Calculated properties

1. NaLiB2C2 (Pmm2): LAK energy of mixing ΔE_mix (reference states: NaBC and LiBC, both in space group P-6m2) 34.27 meV per atom